Computed values

When the cesium rubidium indium iodide CsRb2InI6 in R3 (on the lattice of CsRb2YI6) is calculated with r2SCAN, the lowest optical phonon at the zone centre (negative if imaginary) is 24.66 cm⁻¹, the mean electronic relative permittivity is 2.979 and the long-wavelength refractive index (mean over directions) is 1.726. We ran HSE06 on LaGaOTe2 in Pca21 and found that its volume is 25 Å³/atom. We ran r2SCAN on Rb2AcYTe4 in P2/m and found that its mean distance from the Te site to its 6 nearest neighbours is 3.468 Å. When the tin lead silicide SnPb5Si2 in I-4 is calculated with PET-OMAD-S (machine-learned potential), the bulk modulus is 37 GPa. When lead(II) telluride in P2_1/m (at 1.5 GPa) is calculated with SOGGA (remark: doubtful), the mean electronic relative permittivity is 30.41 and the long-wavelength refractive index (mean over directions) is 5.515. In experiments on PbTe (Fm-3m) at ambient pressure, the electronic permittivity is 32.8 (low temperature) and the refractive index is 5.5 (infrared). We ran r2SCAN on Ruddlesden-Popper strontium orthotitanate in I4/mmm (+1% biaxial strain in the (110) plane) and found that its lattice constant a is 3.902 Å, its lattice constant c is 12.74 Å, its density is 4.917 g/cm³, its mean distance to the nearest neighbour is 2.127 Å, its shortest distance from Ti to its first shell of neighbours is 1.951 Å and its longest distance from Ti to its first shell of neighbours is 2.002 Å. Measurements on unstrained Sr2TiO4 (I4/mmm) find a density of 4.7 g/cm³. Measurements on unstrained Sr2TiO4 (K2NiF4 type, I4/mmm) find a = 3.88, c = 12.6 Å (X-ray diffraction). We ran HSE06 on V6CN5 in P-3m1 and found that its computed band gap is 0.0 eV. We ran r²SCAN+SOC on intermetallic Nb4Co3Ir in I4/mmm (-4.5% uniaxial strain along [110], other dimensions held) and found that its density of states within about 0.2 eV of the Fermi level is 0.882 states/eV per atom, its energy relative to the unstrained cell is 26.05 meV/atom and its uniaxial stress, positive in tension is -13.30 GPa. When anatase hafnia in I4_1/amd (-2% uniaxial strain along [001]) is calculated with PBEsol (remark: without LO-TO splitting), the highest zone-center phonon frequency is 650 cm-1. Measurements on unstrained HfO2 (monoclinic, P21/c) find a highest zone-centre phonon of 774 cm⁻¹ (highest Raman-active mode, Raman spectroscopy). We ran PBEsol on the strontium zinc gallium silicide SrZn2GaSi in I4mm and found that its density of states within about 0.2 eV of the Fermi level is 0.238 states/eV per atom, its shear modulus (Hill average) is 50.19 GPa, its Young's modulus (Hill average) is 120.8 GPa, its elastic constant C11 is 126.8 GPa, its elastic constant C12 is 28.09 GPa and its elastic constant C13 is 42.22 GPa. When LaSc2Br3At6 in Cm is calculated with HSE06+D3(BJ), the formation energy is -1.6 eV/atom. We ran PBEsol on the nickel tungsten selenide NiWSe4 in P2/c and found that its elastic Debye temperature is 260.7 K. We ran r2SCAN on the rubidium gold iodide Rb2AuI in R-3m and found that its static dielectric constant is 5. We ran r2SCAN on YSc5AlN7 in R3m (-1% uniaxial strain along [1-100]) and found that its mean transverse strain is 0.220 %. We ran r2SCAN on Mo4AuC2As in P-6m2 (on the lattice of Ta4AuC2As) (remark: doubtful) and found that its phonon-limited resistivity at 300 K is 129 μΩ cm. When ScBiAs2Se4Te2 in Cm is calculated with r²SCAN+D3(BJ), the volume is 27 Å³/atom.